Computed values

(100)-oriented InN4Sc3 surface (I4/mmm), 4.5 Å thick
functional: DFT (LDA)
computed band gap: 1.30 eV

(010)-oriented CY3 surface (Immm), 9.9 Å thick
functional: HSE12s
computed band gap: 0.00 eV

Co3Pd (P-6m2)
functional: DFT (r2SCAN)
computed band gap: 0.00 eV

InNbO3 (R-3), freestanding sheet, number of layers: 2
functional: DFT (r2SCAN)
computed band gap: 0.93 eV

(11-20)-oriented AlNNbTi surface (P-6m2), 7.5 Å thick
functional: r2SCAN+SOC
computed band gap: 0.00 eV

(101)-oriented Au3Mg2Ti surface (P4/mmm), 12.0 Å thick
functional: hybrid DFT (HSE06)
computed band gap: 0.00 eV

InAsP2Se6 (P21)
functional: MS2
computed band gap: 1.24 eV

(100)-oriented CaCuGa2Pt surface (P4/nmm), 8.5 Å thick
functional: DFT-PBEsol
computed band gap: 0.00 eV